Calculated properties

| Compound | Space group | System | Theory | Result |
|---|---|---|---|---|
| CuAl3P2Se2 | P-4m2 | +1% biaxial strain in the (001) plane | r2SCAN | lowest zone-center optical phonon frequency (negative if imaginary) 65.23 cm⁻¹ |
| manganese tantalum gallium carbide MnTaGaC | P-3m1, No. 164 | - | PBEsol | lowest zone-center optical phonon frequency (negative if imaginary) 75.02 cm⁻¹ |
| Y-Ni-Zn compound Y2NiZn | Amm2, No. 38 | - | SevenNet-l3i5 (machine-learned potential) | lowest zone-center optical phonon frequency (negative if imaginary) 79.09 cm⁻¹ |
| NiSi2 | Fm-3m | -2.25% biaxial strain in the (110) plane, other dimensions held | GFN1-xTB (tight binding) | lowest zone-center optical phonon frequency (negative if imaginary) 196.2 cm⁻¹ |
| trigonal barium silicide | P-3m1, No. 164 | uniaxial strain ε = +2.4% along [0001] | PET-OMat-S (machine-learned potential) | lowest zone-center optical phonon frequency (negative if imaginary) 145.4 cm⁻¹ |
| yttrium palladium phosphide YPdP | P6_3/mmc, No. 194 | - | r2SCAN | lowest zone-center optical phonon frequency (negative if imaginary) 67.03 cm⁻¹ |
| Sr2Mg2Zn2Si3Ge | C2, No. 5 | - | PBEsol | lowest zone-center optical phonon frequency (negative if imaginary) 80.01 cm⁻¹ |
| Cu6SnWSe4S4 | Imm2, No. 44 | +2.4% equibiaxial strain in (010), other strain components zero | HSE06 | lowest zone-center optical phonon frequency (negative if imaginary) 51.93 cm⁻¹ |
| PtS | P42/mmc | -0.5% uniaxial strain along [100] | rev-vdW-DF2 | lowest zone-center optical phonon frequency (negative if imaginary) 103.7 cm⁻¹ |
| Pt-Ag compound PtAg3 | Pm-3m, No. 221 | at 4 GPa | PBEsol | lowest zone-center optical phonon frequency (negative if imaginary) 124.6 cm⁻¹ |
| ordered Rb2S0.5Te0.5 | R-3m, No. 166 | - | r2SCAN | lowest zone-center optical phonon frequency (negative if imaginary) 38.32 cm⁻¹; Tr(κL)/3 at room temperature 0.984 W m-1 K-1; κph(300 K) perpendicular to the c axis 0.937 W m-1 K-1; κL along the c axis at room temperature 1.078 W m-1 K-1; κl,avg (300 K, no isotope scattering) 0.986 W m-1 K-1 |
| Mg3Cd3Se2Te4 | P3m1, No. 156 | (0001) in-plane biaxial strain of -0.5% | PBEsol | lowest zone-center optical phonon frequency (negative if imaginary) 19.92 cm⁻¹ |
| Mg-Rh-Cu compound Mg4RhCu | I422, No. 97 | +6.75% shear, axes [110] and [001] | PET-OMat-S (machine-learned potential) | lowest zone-center optical phonon frequency (negative if imaginary) 108.0 cm⁻¹ |
| Sn4SiS4Se6 | P3m1, No. 156 | - | PET-OMAD-S+D3(BJ) (machine-learned potential) | lowest zone-center optical phonon frequency (negative if imaginary) 18.57 cm⁻¹ |
| Sn5GeSi3C3 | Cm, No. 8 | (010) in-plane biaxial strain of -1% | PBEsol | lowest zone-center optical phonon frequency (negative if imaginary) 63.66 cm⁻¹ |
| strontium copper nitride Sr2CuN2 | I4/mmm, No. 139 | - | PBEsol | lowest zone-center optical phonon frequency (negative if imaginary) 108.7 cm⁻¹; ρab (phonon-limited, 300 K) 28.23 uOhm cm; phonon-induced electrical resistivity in the c direction at room temperature 77.07 uOhm cm; electron-phonon coupling parameter 0.225; electronic mean free path at room temperature 6.036 nm |
| gallium yttrium scandium nitride GaY2ScN4 | Cm, No. 8 | - | PBEsol | lowest zone-center optical phonon frequency (negative if imaginary) 65.70 cm⁻¹ |
| Ga3AlPAs3 | Pmm2, No. 25 | (001) in-plane biaxial strain of -3% | r2SCAN | lowest zone-center optical phonon frequency (negative if imaginary) 70.68 cm⁻¹; mean high-frequency relative permittivity 9.917; static refractive index n(0) averaged over directions 3.149 |
| W-Pt compound WPt5 | P-62m, No. 189 | - | HSE06 | lowest zone-center optical phonon frequency (negative if imaginary) 68.24 cm⁻¹ |
| Au-Ag-Zn compound Au3AgZn4 | R-3m, No. 166 | at 10 GPa | PBEsol | lowest zone-center optical phonon frequency (negative if imaginary) 55.69 cm⁻¹ |
| delta′-dititanium nitride | - | (001) in-plane biaxial strain of +1% | HSE06 | lowest zone-center optical phonon frequency (negative if imaginary) 225.4 cm⁻¹ |
| Fe2CoPd3 | P2/m | - | PET-OMat-S (machine-learned potential) | lowest zone-center optical phonon frequency (negative if imaginary) 72.33 cm⁻¹ |
| mercury gallium bromide HgGaBr4 | P-1, No. 2 | at 3 GPa | HSE06+D3(BJ) | lowest zone-center optical phonon frequency (negative if imaginary) 23.20 cm⁻¹ |
| LaPbO2Cl | I4mm, No. 107 | - | SevenNet-l3i5 (machine-learned potential) | lowest zone-center optical phonon frequency (negative if imaginary) 68.74 cm⁻¹ |